strontium orthosilicate (I4/mmm, tetragonal) was studied in RPA@r2SCAN, where its E_f equals -3.13 eV atom⁻¹. As measured, Sr2SiO4 (phase not stated) has a formation enthalpy of -2304.5 kJ/mol (298 K). Ca₂SnSe₃ (P3̄m1, trigonal) was studied in PET-OMAD-S (machine-learned potential), where its E_f equals -1.48 eV atom⁻¹. MgCd4Se5 (I-4m2) was studied in BEEF-vdW, where its E_f equals -0.75 eV atom⁻¹. Within TM, Sc5GaN6 (Cm) is found to have an E_f of -1.39 eV atom⁻¹.